Simulation summary

Heusler InPd$_{2}$Mg, wavelength: 633, thickness: 10
functional: GGA-PBEsol
b* value: 24
C* value in CIELAB colour space: 26
planar-surface α$_{s}$: 26 %
luminous transmittance in daylight (10 nm film): 59 %
spectral bandwidth of optical hyperbolicity: 0.00 eV
reflectivity difference ΔR between polarisations at λ = 633 nm: 0 points

ditantalum nitride (Ta$_{2}$N) (space group P$\bar{3}$m1)
functional: GGA-PBEsol
intrinsic (phonon-limited) resistivity along the easy transport direction at 300 K: 10.90 μΩ-cm
ratio of the largest to the smallest principal resistivity: 1.59
square-wire resistivity ρ (w = 8 nm, T = 300 K): 21.4 μΩ-cm

PbNb2CF2 (space group P-3m1, trigonal)
functional: r²SCAN+rVV10
net magnetization: 0.00 μ_B/atom

OsYNaH$_{6}$ (space group F$\bar{4}$3m)
functional: G0W0@r²SCAN
calculated difference between the direct and fundamental G0W0 band gaps without excitonic effects: 0.05 eV

TaInTl$_{2}$S$_{4}$ (space group I$\bar{4}$2m)
functional: HSE06
calculated minimum direct band gap: 2.63 eV
calculated E$_{gap}$ with SO coupling: 2.16 eV

ZnCuPS$_{4}$ (space group I$\bar{4}$)
functional: HSE06
calculated E$_{g}$: 2.74 eV

TlTaCl6 (space group R-3)
functional: r²SCAN+rVV10
crystal density: 4.77 g/cm3
decomposition energy (negative if stable): 10 meV per atom
energy of cohesion: 3.91 eV atom⁻¹

LiSc2NiC4 (space group Immm)
functional: r²SCAN
calculated E$_{g}$: 0.00 eV

NbThN$_{3}$ (space group R3c)
functional: r²SCAN
E$_{f}$: -1.59 eV atom⁻¹

AgCa$_{2}$Cl$_{5}$ (space group Cm)
functional: HSE06
calculated minimum direct band gap: 5.24 eV

AcLi$_{2}$RbF$_{6}$ (space group P4/mmm)
functional: r²SCAN
static dielectric constant ε$_{0}$: 21.5

PtAuSbTe3 (space group P3m1)
functional: phonons alone in r²SCAN, at 300 K
electronic mean free path ℓ at T = 300 K calculated with r²SCAN: 6.3 nm

AgHf (space group P4/nmm)
functional: r²SCAN
net magnetization: 0.00 μ_B/atom

PNO4 (space group P21/c), gap: G0W0
functional: G0W0@r²SCAN
calculated smallest direct gap from G₀W₀, neglecting the electron–hole interaction: 5.14 eV

InBO$_{2}$ (space group P2$_{1}$)
functional: GGA-PBE
E$_{f}$: -1.77 eV atom⁻¹

potassium difluorophosphate (KPO$_{2}$F$_{2}$) (space group Pnma)
functional: r²SCAN
E$_{f}$: -2.70 eV atom⁻¹

ThBaTe$_{4}$ (space group P2$_{1}$), gap: G0W0, wavelength: 1064, thickness: 500
functional: r²SCAN+rVV10
calculated Kane energy at the minimum direct band gap: 1.35 eV

SiB$_{2}$N$_{3}$ (space group Imm2)
functional: GW (G0W0@r²SCAN)
calculated E$_{g}$: 5.00 eV

Co2Be3 (space group P-3m1)
functional: a learned potential, on a structure that the potential relaxed and DFT didn't
equilibrium volume V$_{0}$ from ML force field relaxation only (no DFT relaxation): 9.97 A^3/atom
formation energy from a machine-learning potential on its own relaxed structure without DFT relaxation: 0.128 eV atom⁻¹
ΔE$_{MLIP}$ vs. competing phases (MLIP-relaxed, not DFT-relaxed): 416 meV per atom

Ga$_{6}$Ge$_{2}$SiS$_{3}$ (space group P3m1)
functional: r²SCAN
crystal density: 4.27 g/cm3
decomposition energy (negative if stable): 123 meV per atom
energy of cohesion: 3.46 eV atom⁻¹
density of states at the Fermi level: 0.14 per eV per atom

Tl2Ta3S6 (space group R32)
functional: r²SCAN+rVV10
V/N: 21.4 A^3/atom

ZnHf(BO3)2 (space group R-3)
functional: r²SCAN
crystal density: 6.11 g/cm3
decomposition energy (negative if stable): 37 meV per atom
energy of cohesion: 6.48 eV atom⁻¹

PtSr$_{2}$SiC$_{6}$ (space group P$\bar{6}$m2)
functional: GGA-PBEsol
crystal density: 5.36 g/cm3
density of states at the Fermi level: 0.36 per eV per atom

Cs2NaSbS4 (space group I-42m)
functional: GW (G0W0@r²SCAN)
calculated E$_{g}$: 4.35 eV

zinc tetracyanoplatinate (ZnPt(CN)$_{4}$) (space group P$\bar{4}$2m)
functional: r²SCAN
E$_{f}$: 0.14 eV atom⁻¹

IrKS$_{2}$ (space group R$\bar{3}$m), temperature: 300
functional: Boltzmann equation in r²SCAN
BTE-calculated mean phonon thermal conductivity κ$_{ph}$ at 300 K using the r²SCAN functional: 13.94 W/m-K
minimum over directions of the r2SCAN lattice thermal conductivity (LTC) at 300 K: 3.72 W/m-K
lattice thermal conductivity anisotropy κ$_{max}$/κ$_{min}$ at 300 K (r2SCAN): 5.1
mean fractional phonon linewidth ⟨Γ/ω⟩ at T = 300 K from r²SCAN: 0.8 %
relative coherence contribution to the lattice thermal conductivity at 300 K (BTE, r2SCAN): 0.0 %

SnAlK (space group P4/nmm)
functional: r²SCAN
intrinsic (phonon-limited) resistivity along the easy transport direction at 300 K: 39.95 μΩ-cm
ratio of the largest to the smallest principal resistivity: 265.46
r2SCAN electron-phonon resistivity at 77 K in the Ziman approximation: 11.92 μΩ-cm
temperature coefficient of the phonon-limited resistivity at 300 K in r2SCAN: 0.351 % per K
Drude momentum relaxation time at T = 300 K calculated with r²SCAN: 10.5 fs
r2SCAN plasma frequency: 2.78 eV

SrAg4Cd (space group P-6m2)
functional: r²SCAN
transport spin polarization (negative if minority spins dominate): 0.0 %
ω$_{p}$,min over all directions: 4.88 eV
plasma frequency maximized over polarization directions: 8.11 eV
ρλ product: 13.4 10⁻¹⁶ Ω m²
ρλ figure of merit along the optimum axis: 7.9 10⁻¹⁶ Ω m²
ρ × λ (worst-case axis): 20.8 10⁻¹⁶ Ω m²

FeLi$_{4}$Sb$_{2}$ (space group P4$_{2}$22)
functional: r²SCAN
E$_{f}$: -0.43 eV atom⁻¹

CdLi$_{4}$As$_{2}$ (space group Pmm2)
functional: r²SCAN+rVV10 with independent particles and r²SCAN+rVV10's gap, at long wavelengths
static birefringence Δn (IPA): 0.076
index of refraction n(λ → ∞) at the independent-particle level: 3.12

CsPCl$_{6}$ (space group R$\bar{3}$)
functional: r²SCAN+rVV10
net magnetization: 0.00 μ_B/atom

TlPd$_{5}$P (space group P4/mmm)
functional: phonons alone in r²SCAN, at 300 K
electronic mean free path ℓ at T = 300 K calculated with r²SCAN: 26.2 nm